Relaxed structures from a DFT study of the step O-H* + O-Ru(C5H5)* → (O)2Ru* + CpH (earlier: RuCp2 binds at O-H and loses Cp as CpH) on amorphous SiO2 with 4.1 OH per nm²

They can include metastable forms, forms that only their symmetry keeps from distorting, and reference structures, such as a clean host or a free molecule. Many lattices were held, and may come from another functional. Learned potentials proposed many of the starting structures, and made any amorphous part.

A slab (5 C, 16 H, 60 O, 1 Ru and 29 Si atoms), relaxed in r2SCAN+rVV10 with the first 34 atoms held:
111
Lattice="12.0481 0 0 -0.1842 12.0409 0 0 0 22" pbc="T T F"
H 6.495 8.504 4.75
H 5.891 4.253 4.939
H 1.397 2.37 4.971
H 11.44 11.547 4.986
O 0.269 11.59 5.368
O 0.771 2.226 5.683
O 8.161 3.645 5.842
H 10.634 4.226 5.962
Si 6.606 3.958 6.186
Si 6.571 8.685 6.199
Si 0.771 0.764 6.404
O 7.192 10.182 6.494
H 2.94 4.14 6.634
Si 9.444 3.98 6.777
O 7.549 7.546 6.842
O 5.076 8.57 6.836
O 5.941 2.668 6.898
O 2.237 0.405 6.96
O 6.488 5.182 7.231
O 9.145 0.083 7.454
O 11.695 0.874 7.534
O 9.067 5.368 7.56
O 3.884 10.753 7.625
O 9.703 2.679 7.701
Si 7.654 6.183 7.718
Si 7.948 10.878 7.75
Si 3.326 0.06 8.096
Si 10.2 1.178 8.051
Si 4.285 9.267 8.062
O 8.806 9.659 8.397
O 2.968 8.441 8.585
O 6.863 11.426 8.851
O 5.329 9.28 9.312
O 2.308 11.819 9.435
Si 3.019 4.295 8.08
O 3.021 5.892 8.209
O 4.47 1.165 8.411
Si 5.366 2.514 8.415
O 4.387 3.747 8.744
O 1.811 3.594 8.905
O 7.337 6.408 9.296
Si 2.847 7.02 9.321
O 6.544 2.622 9.531
O 10.374 1.099 9.65
O 1.399 6.781 10.018
Si 9.189 9.48 9.971
O 11.743 3.282 10.314
O 4.125 7.032 10.338
O 10.673 10.011 10.259
Si 1.31 3.315 10.424
O 9.059 3.195 10.494
O 9.009 7.963 10.473
Si 7.111 11.502 10.456
O 8.005 0.865 10.745
Si 7.632 2.433 10.72
Si 10.461 2.369 10.662
Si 7.664 7.085 10.724
Si 4.961 8.405 10.661
Si 2.01 0.285 10.89
O 8.157 10.352 10.857
O 1.967 1.921 10.973
O 0.332 11.796 11.118
O 6.404 7.992 11.231
O 1.712 4.578 11.397
Si 1.175 6.123 11.49
O 5.863 11.393 11.484
O 3.986 9.269 11.608
Si 11.427 10.586 11.567
O 7.94 6.086 11.965
O 2.761 11.628 12.019
O 11.714 6.137 12.099
O 0.23 9.327 12.119
O 10.703 1.842 12.162
O 7.131 2.765 12.213
H 4.644 5.502 12.54
O 1.966 7.181 12.452
O 10.383 11.239 12.642
Si 3.373 10.285 12.711
H 4.243 2.876 13.075
Si 1.168 8.454 13.119
Si 5.929 11.381 13.14
Si 10.278 0.703 13.227
O 8.706 0.922 13.524
C 4.467 5.076 13.52
Si 8.173 6.567 13.518
H 8.033 10.748 13.515
Si 7.392 1.922 13.615
Si 11.247 6.523 13.635
O 9.726 7.013 13.631
O 2.292 9.492 13.633
O 7.139 10.411 13.648
O 6.177 0.839 13.706
O 4.569 10.723 13.688
C 4.252 3.676 13.803
H 7.193 8.641 13.793
O 7.173 7.697 14.034
O 0.159 7.742 14.174
H 8.372 4.471 14.55
O 7.885 5.327 14.548
O 11.166 0.819 14.574
O 11.328 5.224 14.604
O 7.503 2.925 14.827
Ru 5.98 4.342 14.766
H 0.143 4.865 14.819
C 4.416 5.796 14.753
H 4.589 6.856 14.878
H 10.899 1.473 15.224
C 4.089 3.529 15.215
H 3.941 2.6 15.747
C 4.222 4.84 15.8
H 4.204 5.061 16.859

A slab (5 C, 16 H, 60 O, 1 Ru and 29 Si atoms), relaxed in rev-vdW-DF2 with the first 34 atoms held:
111
Lattice="12.0481 0 0 -0.1842 12.0409 0 0 0 22" pbc="T T F"
H 6.495 8.504 4.75
H 5.891 4.253 4.939
H 1.397 2.37 4.971
H 11.44 11.547 4.986
O 0.269 11.59 5.368
O 0.771 2.226 5.683
O 8.161 3.645 5.842
H 10.634 4.226 5.962
Si 6.606 3.958 6.186
Si 6.571 8.685 6.199
Si 0.771 0.764 6.404
O 7.192 10.182 6.494
H 2.94 4.14 6.634
Si 9.444 3.98 6.777
O 7.549 7.546 6.842
O 5.076 8.57 6.836
O 5.941 2.668 6.898
O 2.237 0.405 6.96
O 6.488 5.182 7.231
O 9.145 0.083 7.454
O 11.695 0.874 7.534
O 9.067 5.368 7.56
O 3.884 10.753 7.625
O 9.703 2.679 7.701
Si 7.654 6.183 7.718
Si 7.948 10.878 7.75
Si 3.326 0.06 8.096
Si 10.2 1.178 8.051
Si 4.285 9.267 8.062
O 8.806 9.659 8.397
O 2.968 8.441 8.585
O 6.863 11.426 8.851
O 5.329 9.28 9.312
O 2.308 11.819 9.435
Si 3.004 4.291 8.082
O 2.952 5.898 8.2
O 4.474 1.17 8.431
Si 5.367 2.53 8.431
O 4.391 3.78 8.767
O 1.8 3.554 8.902
O 7.329 6.389 9.312
Si 2.821 7.021 9.338
O 6.549 2.643 9.555
O 10.374 1.096 9.666
Si 9.203 9.467 9.978
O 1.366 6.814 10.06
O 11.744 3.304 10.337
O 4.125 7.001 10.343
O 10.696 10.008 10.266
Si 1.321 3.311 10.445
O 9.06 3.22 10.529
O 9.037 7.936 10.484
Si 7.111 11.497 10.471
Si 10.463 2.373 10.689
Si 7.673 7.065 10.75
Si 4.959 8.391 10.67
O 8.007 0.868 10.787
Si 7.627 2.449 10.764
Si 2.033 0.278 10.915
O 8.163 10.338 10.878
O 1.995 1.922 11.016
O 0.346 11.791 11.167
O 6.411 7.991 11.257
O 1.74 4.582 11.417
Si 1.167 6.124 11.538
O 5.856 11.378 11.511
O 3.962 9.242 11.628
Si 11.429 10.573 11.607
O 7.941 6.069 12.012
O 2.8 11.633 12.055
O 10.725 1.849 12.201
O 11.699 6.115 12.162
O 0.213 9.295 12.172
O 7.119 2.789 12.264
H 4.614 5.397 12.532
O 1.977 7.165 12.52
O 10.367 11.228 12.685
Si 3.385 10.268 12.754
H 4.186 2.787 13.197
Si 1.165 8.44 13.193
Si 5.952 11.366 13.179
Si 10.294 0.71 13.28
C 4.426 5.019 13.538
H 8.09 10.741 13.523
O 8.716 0.945 13.596
Si 8.144 6.568 13.582
Si 7.38 1.937 13.677
Si 11.238 6.497 13.716
O 9.711 7.01 13.72
O 2.29 9.498 13.703
O 7.188 10.406 13.686
O 4.6 10.673 13.742
O 6.166 0.834 13.754
C 4.198 3.629 13.89
H 7.196 8.672 13.851
O 7.135 7.713 14.079
O 0.161 7.722 14.268
O 11.21 0.808 14.626
H 8.316 4.454 14.641
O 7.831 5.33 14.628
O 11.314 5.18 14.684
C 4.362 5.804 14.738
Ru 5.928 4.344 14.835
H 4.537 6.877 14.811
O 7.47 2.938 14.908
H 0.142 4.815 14.889
H 10.951 1.466 15.291
C 4.022 3.555 15.311
C 4.153 4.9 15.832
H 3.859 2.648 15.893
H 4.122 5.177 16.886

A slab (5 C, 16 H, 60 O, 1 Ru and 29 Si atoms), relaxed in PBEsol with the first 34 atoms held:
111
Lattice="12.0481 0 0 -0.1842 12.0409 0 0 0 22" pbc="T T F"
H 6.495 8.504 4.75
H 5.891 4.253 4.939
H 1.397 2.37 4.971
H 11.44 11.547 4.986
O 0.269 11.59 5.368
O 0.771 2.226 5.683
O 8.161 3.645 5.842
H 10.634 4.226 5.962
Si 6.606 3.958 6.186
Si 6.571 8.685 6.199
Si 0.771 0.764 6.404
O 7.192 10.182 6.494
H 2.94 4.14 6.634
Si 9.444 3.98 6.777
O 7.549 7.546 6.842
O 5.076 8.57 6.836
O 5.941 2.668 6.898
O 2.237 0.405 6.96
O 6.488 5.182 7.231
O 9.145 0.083 7.454
O 11.695 0.874 7.534
O 9.067 5.368 7.56
O 3.884 10.753 7.625
O 9.703 2.679 7.701
Si 7.654 6.183 7.718
Si 7.948 10.878 7.75
Si 3.326 0.06 8.096
Si 10.2 1.178 8.051
Si 4.285 9.267 8.062
O 8.806 9.659 8.397
O 2.968 8.441 8.585
O 6.863 11.426 8.851
O 5.329 9.28 9.312
O 2.308 11.819 9.435
Si 3.004 4.292 8.091
O 2.968 5.898 8.207
O 4.473 1.169 8.414
Si 5.365 2.527 8.427
O 4.389 3.771 8.764
O 1.796 3.572 8.914
O 7.337 6.397 9.307
Si 2.832 7.022 9.342
O 6.534 2.629 9.563
O 10.377 1.092 9.66
Si 9.198 9.471 9.975
O 1.382 6.806 10.063
O 10.693 9.998 10.26
Si 1.312 3.311 10.45
O 11.737 3.294 10.351
O 4.125 7.011 10.35
O 9.054 3.207 10.52
O 9.034 7.943 10.476
Si 7.113 11.489 10.471
Si 10.455 2.361 10.684
Si 7.673 7.078 10.741
Si 4.96 8.395 10.666
O 8.012 0.858 10.771
Si 7.627 2.431 10.756
Si 2.022 0.28 10.905
O 8.164 10.336 10.879
O 1.98 1.92 11.009
O 0.337 11.79 11.138
O 6.41 7.991 11.251
O 1.736 4.575 11.424
Si 1.18 6.119 11.537
O 5.868 11.379 11.521
O 3.981 9.254 11.629
Si 11.443 10.561 11.586
O 7.954 6.08 11.993
O 2.78 11.63 12.042
O 0.251 9.291 12.125
O 10.701 1.83 12.192
O 11.717 6.121 12.16
O 7.135 2.761 12.266
O 1.994 7.153 12.522
Si 3.381 10.278 12.739
O 10.404 11.197 12.687
Si 1.18 8.441 13.163
Si 5.944 11.364 13.185
Si 10.305 0.672 13.259
H 4.174 5.271 13.301
O 8.717 0.858 13.565
Si 8.167 6.534 13.568
Si 7.419 1.896 13.657
Si 11.286 6.493 13.72
O 9.74 6.921 13.733
O 2.297 9.496 13.685
O 7.157 10.39 13.713
O 4.575 10.707 13.737
H 8.036 10.82 13.682
O 6.184 0.827 13.777
H 7.238 8.654 13.863
H 4.012 2.648 14.046
O 7.196 7.692 14.099
O 0.165 7.758 14.245
C 4.27 4.888 14.319
H 8.269 4.343 14.497
O 11.206 0.792 14.607
O 7.836 5.262 14.56
C 4.183 3.495 14.713
O 11.472 5.206 14.706
O 7.601 2.902 14.878
H 0.302 5.076 15.098
H 11.042 1.561 15.176
Ru 6.066 4.261 15.155
C 4.523 5.675 15.491
H 4.687 6.753 15.517
C 4.407 3.422 16.125
C 4.647 4.768 16.594
H 4.435 2.513 16.728
H 4.909 5.045 17.618

A slab (10 H, 60 O, 1 Ru and 29 Si atoms, net moment 4 μB), relaxed in r2SCAN+rVV10 with the first 34 atoms held:
100
Lattice="12.0481 0 0 -0.1842 12.0409 0 0 0 20" pbc="T T F"
H 6.495 8.504 4.75
H 5.891 4.253 4.939
H 1.397 2.37 4.971
H 11.44 11.547 4.986
O 0.269 11.59 5.368
O 0.771 2.226 5.683
O 8.161 3.645 5.842
H 10.634 4.226 5.962
Si 6.606 3.958 6.186
Si 6.571 8.685 6.199
Si 0.771 0.764 6.404
O 7.192 10.182 6.494
H 2.94 4.14 6.634
Si 9.444 3.98 6.777
O 7.549 7.546 6.842
O 5.076 8.57 6.836
O 5.941 2.668 6.898
O 2.237 0.405 6.96
O 6.488 5.182 7.231
O 9.145 0.083 7.454
O 11.695 0.874 7.534
O 9.067 5.368 7.56
O 3.884 10.753 7.625
O 9.703 2.679 7.701
Si 7.654 6.183 7.718
Si 7.948 10.878 7.75
Si 3.326 0.06 8.096
Si 10.2 1.178 8.051
Si 4.285 9.267 8.062
O 8.806 9.659 8.397
O 2.968 8.441 8.585
O 6.863 11.426 8.851
O 5.329 9.28 9.312
O 2.308 11.819 9.435
Si 3.01 4.284 8.076
O 2.989 5.88 8.203
O 4.47 1.166 8.411
Si 5.362 2.518 8.419
O 4.384 3.753 8.741
O 1.809 3.546 8.884
O 7.322 6.38 9.298
Si 2.852 7.015 9.313
O 6.518 2.621 9.569
O 10.343 1.09 9.655
O 1.406 6.787 10.019
Si 9.207 9.481 9.958
O 11.746 3.256 10.314
O 4.145 7.01 10.308
O 9.042 7.942 10.344
O 10.681 10.025 10.258
Si 1.317 3.28 10.409
O 9.038 3.185 10.472
Si 7.101 11.473 10.462
Si 7.616 2.439 10.748
Si 10.444 2.368 10.654
Si 7.71 7.09 10.697
Si 4.978 8.378 10.654
O 7.932 0.857 10.826
O 8.168 10.342 10.848
Si 2.005 0.257 10.896
O 1.965 1.893 10.98
O 0.325 11.781 11.138
O 6.427 7.966 11.232
O 1.75 4.551 11.354
Si 1.185 6.083 11.467
O 5.843 11.289 11.471
O 3.982 9.208 11.618
Si 11.411 10.574 11.588
O 8.108 6.16 11.958
O 2.749 11.568 12.011
O 11.728 6.039 12.082
O 0.194 9.301 12.138
O 10.638 1.863 12.168
O 7.195 2.816 12.277
O 1.94 7.136 12.466
Si 3.346 10.223 12.708
O 10.373 11.247 12.655
Si 1.118 8.405 13.123
Si 5.892 11.339 13.121
Si 10.297 0.705 13.237
O 8.806 8.447 13.2
H 8.095 9.11 13.304
Si 8.494 6.884 13.396
O 6.147 0.825 13.618
O 8.724 0.913 13.62
Si 7.383 1.867 13.614
O 2.26 9.435 13.632
Si 11.446 6.243 13.698
O 7.156 10.497 13.71
O 4.542 10.68 13.683
O 9.865 6.184 13.934
H 7.91 11.07 13.915
O 0.103 7.662 14.16
O 11.24 0.839 14.542
O 7.319 6.57 14.464
O 0.028 5.017 14.562
Ru 7.176 4.703 14.85
O 7.343 2.788 14.919
H 0.906 5.146 14.926
H 11.308 1.701 14.96

A slab (10 H, 60 O, 1 Ru and 29 Si atoms, net moment 4 μB), relaxed in rev-vdW-DF2 with the first 34 atoms held:
100
Lattice="12.0481 0 0 -0.1842 12.0409 0 0 0 20" pbc="T T F"
H 6.495 8.504 4.75
H 5.891 4.253 4.939
H 1.397 2.37 4.971
H 11.44 11.547 4.986
O 0.269 11.59 5.368
O 0.771 2.226 5.683
O 8.161 3.645 5.842
H 10.634 4.226 5.962
Si 6.606 3.958 6.186
Si 6.571 8.685 6.199
Si 0.771 0.764 6.404
O 7.192 10.182 6.494
H 2.94 4.14 6.634
Si 9.444 3.98 6.777
O 7.549 7.546 6.842
O 5.076 8.57 6.836
O 5.941 2.668 6.898
O 2.237 0.405 6.96
O 6.488 5.182 7.231
O 9.145 0.083 7.454
O 11.695 0.874 7.534
O 9.067 5.368 7.56
O 3.884 10.753 7.625
O 9.703 2.679 7.701
Si 7.654 6.183 7.718
Si 7.948 10.878 7.75
Si 3.326 0.06 8.096
Si 10.2 1.178 8.051
Si 4.285 9.267 8.062
O 8.806 9.659 8.397
O 2.968 8.441 8.585
O 6.863 11.426 8.851
O 5.329 9.28 9.312
O 2.308 11.819 9.435
Si 2.994 4.28 8.078
O 2.92 5.887 8.192
O 4.474 1.17 8.431
Si 5.362 2.534 8.434
O 4.388 3.786 8.761
O 1.799 3.505 8.881
O 7.312 6.366 9.313
Si 2.829 7.014 9.328
O 6.519 2.643 9.594
O 10.346 1.09 9.671
Si 9.221 9.472 9.966
O 1.377 6.815 10.062
O 11.751 3.279 10.34
O 4.147 6.98 10.31
O 10.703 10.026 10.271
Si 1.333 3.275 10.432
O 9.07 7.919 10.356
O 9.038 3.216 10.497
Si 7.101 11.471 10.478
Si 10.445 2.379 10.678
Si 7.72 7.073 10.72
Si 4.978 8.364 10.664
Si 7.613 2.456 10.788
Si 2.029 0.249 10.921
O 7.936 0.863 10.865
O 8.175 10.331 10.87
O 1.996 1.893 11.023
O 0.339 11.778 11.187
O 6.434 7.965 11.261
O 1.792 4.553 11.373
Si 1.188 6.078 11.514
O 5.84 11.278 11.503
O 3.964 9.179 11.642
Si 11.413 10.564 11.633
O 8.112 6.137 11.995
O 2.786 11.569 12.045
O 11.723 6.005 12.142
O 10.645 1.883 12.206
O 0.174 9.269 12.196
O 7.192 2.84 12.328
O 1.956 7.118 12.533
O 10.369 11.246 12.709
Si 3.356 10.204 12.753
Si 1.113 8.386 13.197
Si 5.91 11.328 13.166
Si 10.316 0.721 13.291
O 8.834 8.435 13.253
Si 8.492 6.866 13.446
H 8.127 9.119 13.373
O 6.137 0.828 13.669
O 8.734 0.929 13.7
Si 7.377 1.884 13.675
O 2.254 9.438 13.701
O 4.567 10.637 13.74
Si 11.446 6.196 13.773
O 7.2 10.505 13.764
O 9.852 6.132 14.01
H 7.94 11.112 13.976
O 0.106 7.626 14.251
O 7.293 6.576 14.521
O 11.29 0.863 14.589
O 0.026 4.948 14.634
H 11.386 1.747 14.98
O 7.315 2.804 14.997
Ru 7.139 4.722 14.964
H 0.911 5.079 15.008

A slab (10 H, 60 O, 1 Ru and 29 Si atoms, net moment 4 μB), relaxed in PBEsol with the first 34 atoms held:
100
Lattice="12.0481 0 0 -0.1842 12.0409 0 0 0 20" pbc="T T F"
H 6.495 8.504 4.75
H 5.891 4.253 4.939
H 1.397 2.37 4.971
H 11.44 11.547 4.986
O 0.269 11.59 5.368
O 0.771 2.226 5.683
O 8.161 3.645 5.842
H 10.634 4.226 5.962
Si 6.606 3.958 6.186
Si 6.571 8.685 6.199
Si 0.771 0.764 6.404
O 7.192 10.182 6.494
H 2.94 4.14 6.634
Si 9.444 3.98 6.777
O 7.549 7.546 6.842
O 5.076 8.57 6.836
O 5.941 2.668 6.898
O 2.237 0.405 6.96
O 6.488 5.182 7.231
O 9.145 0.083 7.454
O 11.695 0.874 7.534
O 9.067 5.368 7.56
O 3.884 10.753 7.625
O 9.703 2.679 7.701
Si 7.654 6.183 7.718
Si 7.948 10.878 7.75
Si 3.326 0.06 8.096
Si 10.2 1.178 8.051
Si 4.285 9.267 8.062
O 8.806 9.659 8.397
O 2.968 8.441 8.585
O 6.863 11.426 8.851
O 5.329 9.28 9.312
O 2.308 11.819 9.435
Si 2.998 4.281 8.088
O 2.942 5.887 8.196
O 4.472 1.17 8.413
Si 5.362 2.53 8.429
O 4.388 3.777 8.762
O 1.799 3.529 8.899
O 7.325 6.373 9.309
Si 2.838 7.015 9.33
O 6.512 2.626 9.594
O 10.348 1.083 9.665
Si 9.212 9.476 9.967
O 1.391 6.803 10.06
O 4.147 6.987 10.316
O 10.695 10.021 10.273
Si 1.326 3.278 10.441
O 11.747 3.265 10.351
O 9.064 7.926 10.36
O 9.037 3.199 10.486
Si 7.099 11.464 10.473
Si 10.441 2.364 10.674
Si 7.716 7.085 10.718
Si 4.974 8.37 10.658
Si 7.616 2.439 10.776
Si 2.022 0.252 10.914
O 7.939 0.851 10.855
O 8.169 10.329 10.871
O 1.986 1.892 11.018
O 0.335 11.776 11.168
O 6.426 7.965 11.25
O 1.777 4.548 11.389
Si 1.198 6.081 11.516
O 5.835 11.28 11.491
O 3.972 9.188 11.638
Si 11.42 10.561 11.621
O 8.101 6.146 11.99
O 2.776 11.571 12.036
O 11.734 6.027 12.138
O 10.629 1.864 12.2
O 0.197 9.275 12.172
O 7.203 2.824 12.315
O 1.97 7.123 12.527
Si 3.357 10.213 12.74
O 10.387 11.23 12.707
Si 5.903 11.333 13.149
Si 1.128 8.393 13.176
Si 10.312 0.7 13.28
O 8.756 8.449 13.257
Si 8.473 6.875 13.439
H 8.051 9.14 13.399
O 6.134 0.829 13.657
O 8.725 0.881 13.676
Si 7.388 1.862 13.652
O 2.265 9.442 13.687
O 7.194 10.517 13.748
O 4.56 10.653 13.73
Si 11.451 6.236 13.761
H 7.93 11.151 13.915
O 9.858 6.184 13.985
O 0.117 7.659 14.237
O 7.3 6.535 14.525
O 11.266 0.854 14.585
O 0.019 5.002 14.64
Ru 7.202 4.685 14.93
H 11.337 1.738 14.98
O 7.361 2.78 14.974
H 0.881 5.165 15.053
